{"compound": "bare Cu(111)", "system": "ordered monolayer of the phosphonic acid C6H2F5O3P (R-PO(OH)2 → RPO3H* + ½ H2, R = pentafluorophenyl), 2.6 molecules per nm², 1 per cell", "method": "rev-vdW-DF2", "remark": "this kind of calculation missed its lab check; such tilts were far too large", "tilt angle of the tails relative to the surface normal [deg]": 43}
{"compound": "clean (111) facet of Cu₂O", "system": "ordered monolayer of the carboxylic acid C7H6O2 (R-COOH → RCOO* + H*, R = phenyl, H* on a surface anion), 3.23 molecules per nm², 1 per cell", "method": "rev-vdW-DF2", "remark": "this kind of calculation missed its lab check; such tilts were far too large; a non-stoichiometric surface may be more stable; protons moved, so the layer isn't quite the equation's product; includes a rearrangement of the surface", "tilt angle of the tails relative to the surface normal [deg]": 27}